We ran DFT-r2SCAN on an extra Zn atom in silicon-rich hydrogenated amorphous silicon nitride (SiN:H) with 13% H (charge +2, mean over cells' lowest sites) (remark: this method missed its lab check; the glass is a bond-switching model) and found that its NN distance around Zn is 1.77 Å.